DFT results

[GGA-PBEsol] Sr2MgWO6 (strontium magnesium tungstate) [#225] (remark: doubtful): m_h* (harmonic average over directions) = 1.313 m_e
[GGA-PBE] A-type Y2O3 [P-3m1]: m_h* (harmonic average over directions) = 0.914 m_e
[GLLB-SC] Al3InP4 [P-43m], -0.5% biaxial strain in the (001) plane: m_h* (harmonic average over directions) = 0.393 m_e
[r²SCAN+rVV10] Al2NP [#187]: m_h* (harmonic average over directions) = 1.310 m_e
[rVV10] Al3B4N7 [#8], at a pressure of 4 GPa: m_h* (harmonic average over directions) = 1.223 m_e
[r²SCAN] Ti3Si5C8 [#81]: m_h* (harmonic average over directions) = 1.577 m_e
[mBJ] LuNbO4 (lutetium niobate) [#115] (remark: doubtful): m_h* (harmonic average over directions) = 2.089 m_e
[r²SCAN+D3(BJ)] Ba2TiSiO6 [#225] (remark: doubtful): m_h* (harmonic average over directions) = 1.164 m_e
[PBE+D3] SnZnO2 [#99] (remark: doubtful): m_h* (harmonic average over directions) = 1.095 m_e
[GGA-PBE] Sn2Ge2P2IBr, sheet, -0.75% biaxial strain in its plane: m_h* (harmonic average over directions) = 0.430 m_e
[GGA-PBE] In2GaAlO6 [P-6m2], +4.5% shear strain between [0001] and [11-20] (remark: doubtful): m_h* (harmonic average over directions) = 1.838 m_e
[GGA-PBEsol] SrCaZr2O6 [#65], at the lattice parameters of BaCaZr2O6: m_h* (harmonic average over directions) = 1.266 m_e
[GGA-PBE] Ga6AsN5 [#157]: m_h* (harmonic average over directions) = 0.303 m_e
[PBE+D3(BJ)] Ga4Te3Se [#156], +3% uniaxial deformation along [0001], cell otherwise fixed: m_h* (harmonic average over directions) = 0.206 m_e
[GGA-PBE] Sr3Ti2HfO9 [P4/mmm], +0.75% biaxial strain in the (001) plane (remark: doubtful): m_h* (harmonic average over directions) = 1.319 m_e
[WC] Sc2O2Se [#139]: m_h* (harmonic average over directions) = 0.479 m_e